Task: estimate the r2SCAN+rVV10 on rev-vdW-DF2 geometries result for an ordered monolayer of the sulfonic acid C8H18O3S (R-SO3H → RSO3* + ½ H2, R = octyl) on bare Co(0001) (4.76 molecules per nm², 1 per cell) (remark: not checked against measurements; uncertain by about 0.2 μB).
Answer: coating-induced spin moment change of the ferromagnetic slab 0.3 μB per molecule